Calculated properties

When TiTaN2 (#123) ((001) in-plane biaxial strain of +3%) is calculated with DFT-PBEsol, the density of states within about 0.2 eV of the Fermi level is 0.467 states/eV per atom, the energy relative to the unstrained cell is 39.71 meV/atom and the mean in-plane stress, positive in tension is 20.26 GPa.

When MoSbI (#187) is calculated with RPBE, the density of states within about 0.2 eV of the Fermi level is 1.079 states/eV per atom.

When ordered NiGe0.5Si0.5 (#26) (-1% strain applied along the [010] axis) is calculated with DFT-PBE, the density of states within about 0.2 eV of the Fermi level is 0.292 states/eV per atom, the energy relative to the unstrained cell is 0.437 meV/atom and the uniaxial stress, positive in tension is -1.217 GPa.

When Ta3Al5 (#47) ((001) in-plane biaxial strain of -1%) is calculated with LAK, the density of states within about 0.2 eV of the Fermi level is 0.412 states/eV per atom.

When Cu3Au-type Ag3Au is calculated with WC, the density of states within about 0.2 eV of the Fermi level is 0.256 states/eV per atom, the shear modulus (Hill average) is 35.38 GPa, the Young's modulus (Hill average) is 97.39 GPa, the elastic constant C11 is 152.6 GPa, the elastic constant C12 is 120.6 GPa and the elastic constant C44 is 59.63 GPa.

When a nanosheet of NbSe2 (uniaxial Δa/a_0 = +3% at fixed transverse dimensions, with a the shortest lattice vector) is calculated with DFT-PBE, the density of states within about 0.2 eV of the Fermi level is 0.692 states/eV per atom, the energy relative to the unstrained cell is 5.648 meV/atom and the uniaxial stress, positive in tension is 1.883 N/m.

When α-Sn ((111) in-plane biaxial strain of +0.5%) is calculated with DFT (LDA), the density of states within about 0.2 eV of the Fermi level is 0.068 states/eV per atom, the energy relative to the unstrained cell is 0.391 meV/atom and the mean in-plane stress, positive in tension is 0.407 GPa.

We ran DFT-PBE on ordered Ta0.2Nb0.8C (#166) (at a pressure of 12 GPa) (remark: doubtful) and found that its density of states within about 0.2 eV of the Fermi level is 0.351 states/eV per atom.

When CoIrSi4 (P4/mmm) (on the lattice of CoNiSi4) is calculated with LAK, the density of states within about 0.2 eV of the Fermi level is 0.269 states/eV per atom.

We ran DFT (LDA) on MnNiAl2 (#123) and found that its density of states within about 0.2 eV of the Fermi level is 0.444 states/eV per atom, its mean Fermi velocity is 4.404 10⁵ m/s, its spin polarisation near the Fermi level is -23.58 % and its largest spin moment on one atom is 2.234 μB.

When InAlHf2O6 (#123) is calculated with DFT-PBEsol, the density of states within about 0.2 eV of the Fermi level is 0.072 states/eV per atom.

When TiTaMo (#74) (+5.4% shear, axes [100] and [001]) is calculated with DFT-PBE, the density of states within about 0.2 eV of the Fermi level is 0.831 states/eV per atom.

When Cu4As2Se (#187) is calculated with revTPSS, the density of states within about 0.2 eV of the Fermi level is 0.586 states/eV per atom.

When HfMoS5 (#107) (at a pressure of 2 GPa) is calculated with DFT-PBE, the density of states within about 0.2 eV of the Fermi level is 0.521 states/eV per atom.

We ran WC on C40 TaSi2 and found that its density of states within about 0.2 eV of the Fermi level is 0.368 states/eV per atom.

We ran rev-vdW-DF2 on HgBiS2 (#156) and found that its density of states within about 0.2 eV of the Fermi level is 0.418 states/eV per atom and its mean Fermi velocity is 4.345 10⁵ m/s.

We ran DFT-PBE on Ta3MoS6 (#146) (remark: doubtful: the average over energy may be far from the value at the Fermi level itself, and can even change the other way) and found that its density of states within about 0.2 eV of the Fermi level is 0.557 states/eV per atom.

We ran DFT-PBE on Si4CGe3 (#38) (+1.5% strain applied along the [100] axis) and found that its density of states within about 0.2 eV of the Fermi level is 0.123 states/eV per atom.

When Nb4TaN5 (I4/mmm) is calculated with DFT-PBE, the density of states within about 0.2 eV of the Fermi level is 0.494 states/eV per atom.

When Ta6AgAl (#200) is calculated with SCAN, the density of states within about 0.2 eV of the Fermi level is 1.258 states/eV per atom.

When Ga2NAs (#156) is calculated with WC, the density of states within about 0.2 eV of the Fermi level is 0.139 states/eV per atom.

When C15 ZrW2 (uniaxial [111] strain of +2.4%, laterally clamped) is calculated with DFT-PBEsol, the density of states within about 0.2 eV of the Fermi level is 0.461 states/eV per atom, the energy relative to the unstrained cell is 10.81 meV/atom and the uniaxial stress, positive in tension is 8.119 GPa.

We ran LAK on ordered PtGe0.25Si0.75 (#6) and found that its density of states within about 0.2 eV of the Fermi level is 0.225 states/eV per atom.

When LaTiAl2O6 (#164) is calculated with DFT-PBE, the density of states within about 0.2 eV of the Fermi level is 0.366 states/eV per atom, the spin polarisation near the Fermi level is 99.83 % and the largest spin moment on one atom is 0.890 μB.

We ran DFT-PBE on WNbVSi6 (#3) (-1.6% strain applied along the [001] axis) and found that its density of states within about 0.2 eV of the Fermi level is 0.390 states/eV per atom, its energy relative to the unstrained cell is 4.025 meV/atom and its uniaxial stress, positive in tension is -5.729 GPa.

We ran DFT-PBEsol on VMo2N3 (#155) and found that its density of states within about 0.2 eV of the Fermi level is 0.541 states/eV per atom.

We ran DFT-r2SCAN on Sr2Ag2AsPb (#187) and found that its density of states within about 0.2 eV of the Fermi level is 0.383 states/eV per atom.

When Si2CGe (Pmn21) (-0.75% biaxial strain in the (001) plane) is calculated with DFT-PBE, the density of states within about 0.2 eV of the Fermi level is 0.116 states/eV per atom and the mean in-plane stress, positive in tension is -1.619 GPa.

We ran DFT-PBEsol on InC (Fm-3m) (on the lattice of InN) and found that its density of states within about 0.2 eV of the Fermi level is 0.475 states/eV per atom, its mean Fermi velocity is 8.338 10⁵ m/s, its shear modulus (Hill average) is 78.82 GPa, its Young's modulus (Hill average) is 209.2 GPa, its elastic constant C11 is 357.4 GPa and its elastic constant C12 is 124.2 GPa.

We ran DFT-PBE on MnFeCo3Pt3 (#99) and found that its density of states within about 0.2 eV of the Fermi level is 1.074 states/eV per atom, its spin polarisation near the Fermi level is -6.26 % and its largest spin moment on one atom is 2.881 μB.

We ran DFT (LDA) on CaAgZn2 (#225) and found that its density of states within about 0.2 eV of the Fermi level is 0.507 states/eV per atom and its mean Fermi velocity is 6.361 10⁵ m/s.

When NiSe (#131) (-3% strain applied along the [001] axis) is calculated with DFT (LDA) (remark: doubtful: the average over energy may be far from the value at the Fermi level itself, and can even change the other way), the density of states within about 0.2 eV of the Fermi level is 0.469 states/eV per atom.